β-Si3N4(0001) with 6.0 NH2 and 6.0 NH per nm², etch step (*N)SiF3 + H2S(g) → *NH + SiF3(SH)(g) (H2S breaking the last Si-N back bond; once the site has reacted with 2 HF; the site also has a dative bond), 1.50 nm² cell by HSE06-D3(BJ)//r2SCAN+rVV10 (remark: the reference surface relaxed to a lower form) => theoretical gap of the thin slab with its surface states (before the step) 4.61 eV, highest occupied level of the slab (before the step, relative to vacuum) -5.58 eV, lowest unoccupied level of the slab (before the step, relative to vacuum) -0.98 eV
Ge(100)-(2×1) saturated with coadsorbed OH and H (one of each per dimer, OH in a same-side arrangement along the row), etch step (*Ge)2(*GeH)Ge(OH) + HBr(g) → (*Ge)(*GeH)GeBr(OH) + *GeH (HBr breaking the Ge-Ge back bond), at the Ge that starts bonded to O at 1.80, Ge at 2.44, Ge at 2.45 and Ge at 2.52 Å, whose 2.44 Å bond breaks, 1.28 nm² cell by HSE06-D3(BJ)//r2SCAN+rVV10 (remark: its k-points omit Γ, so the gap may be too wide) => theoretical gap of the thin slab with its surface states (before the step) 1.77 eV, highest occupied level of the slab (before the step, relative to vacuum) -5.32 eV, lowest unoccupied level of the slab (before the step, relative to vacuum) -3.55 eV, theoretical gap of the thin slab with its surface states (after the step, with any gaseous product gone) 1.79 eV, highest occupied level of the slab (after the step, with any gaseous product gone, relative to vacuum) -5.64 eV, lowest unoccupied level of the slab (after the step, with any gaseous product gone, relative to vacuum) -3.84 eV
amorphous SiO2 with 4.1 OH per nm², reaction O-H* + O-BH2* → (O)2BH* + H2 (later ligand exchange; following O-H* + BH3 → O-BH2* + H2; the grafted B is bonded to one O and one OH of the surface), 1.45 nm² cell by HSE06-D3(BJ)//r2SCAN+rVV10 (remark: one patch of a glass that a learned potential made) => theoretical gap of the thin slab with its surface states (before the step) 6.57 eV, highest occupied level of the slab (before the step, relative to vacuum) -8.28 eV, lowest unoccupied level of the slab (before the step, relative to vacuum) -1.71 eV, theoretical gap of the thin slab with its surface states (at the transition state) 6.37 eV, theoretical gap of the thin slab with its surface states (after the step, with any gaseous product gone) 7.44 eV, highest occupied level of the slab (after the step, with any gaseous product gone, relative to vacuum) -9.00 eV
(0001) surface of α-Al$_{2}$O$_{3}$, hydroxylated with 5.1 terminal and 5.1 bridging OH per nm², reaction O-H* + InMe3 → O-InMe2* + CH4 (first ligand exchange), 1.37 nm² cell by HSE06-D3(BJ)//r2SCAN+rVV10 => theoretical gap of the thin slab with its surface states (before the step) 6.73 eV, highest occupied level of the slab (before the step, relative to vacuum) -8.36 eV, lowest unoccupied level of the slab (before the step, relative to vacuum) -1.63 eV, theoretical gap of the thin slab with its surface states (at the transition state) 5.02 eV, theoretical gap of the thin slab with its surface states (after the step, with any gaseous product gone) 5.71 eV, highest occupied level of the slab (after the step, with any gaseous product gone, relative to vacuum) -7.10 eV
(111) face of silicon with one hydrogen atom chemisorbed on every outermost atom, reaction Si-H* + SiH(NMe2)3 → Si-SiH(NMe2)2* + HNMe2 (ligand exchange on a hydrogen-ended surface), 1.15 nm² cell by HSE06-D3(BJ)//r2SCAN+rVV10 (remark: its k-points omit Γ, so the gap may be too wide) => theoretical gap of the thin slab with its surface states (before the step) 1.85 eV, highest occupied level of the slab (before the step, relative to vacuum) -5.28 eV, lowest unoccupied level of the slab (before the step, relative to vacuum) -3.43 eV, theoretical gap of the thin slab with its surface states (after the step, with any gaseous product gone) 1.85 eV, highest occupied level of the slab (after the step, with any gaseous product gone, relative to vacuum) -4.77 eV, lowest unoccupied level of the slab (after the step, with any gaseous product gone, relative to vacuum) -2.92 eV
Si0.5Ge0.5(100)-(2×1), with one F on each dimer atom, etch step (*Ge)(*Si)SiF2 + H(g) → (*Ge)SiHF2 + *Si• (H• breaking the Si-Si back bond; once the site has reacted with 1 F2), at a site with one Si that starts bonded to F at 1.59, F at 1.59, Si at 2.34 and Ge at 2.38 Å, whose 2.34 Å bond breaks, 1.22 nm² cell by HSE06-D3(BJ)//r2SCAN+rVV10 (remark: its k-points omit Γ, so the gap may be too wide; one random arrangement of the alloy) => theoretical gap of the thin slab with its surface states (before the step) 1.90 eV, highest occupied level of the slab (before the step, relative to vacuum) -7.38 eV, lowest unoccupied level of the slab (before the step, relative to vacuum) -5.48 eV, theoretical gap of the thin slab with its surface states (with the products adsorbed) 1.12 eV
pristine AlN(10-10), etch step CH2F2(g) → CH2 (on 1 N) + 2 F (each on 1 Al), with the surface's Al-N formed, and Al-N parted (CH2F2 breaking its C-F bond), 0.93 nm² cell by HSE06-D3(BJ)//r2SCAN+rVV10 (remark: crowded by its periodic images) => theoretical gap of the thin slab with its surface states (before the step) 3.89 eV, highest occupied level of the slab (before the step, relative to vacuum) -6.34 eV, lowest unoccupied level of the slab (before the step, relative to vacuum) -2.45 eV, theoretical gap of the thin slab with its surface states (at the transition state) 2.49 eV, theoretical gap of the thin slab with its surface states (with the products adsorbed) 3.98 eV
hydroxylated m-HfO$_{2}$(001) with 7.6 bridging OH per nm², reaction O-H* + O-BCl2* → (O)2BCl* + HCl (later ligand exchange; following O-H* + BCl3 → O-BCl2* + HCl; the grafted B is bonded to two O of the surface), 1.06 nm² cell by HSE06-D3(BJ)//r2SCAN+rVV10 (remark: the initial surface has a lower form) => theoretical gap of the thin slab with its surface states (before the step) 5.45 eV, highest occupied level of the slab (before the step, relative to vacuum) -8.14 eV, lowest unoccupied level of the slab (before the step, relative to vacuum) -2.69 eV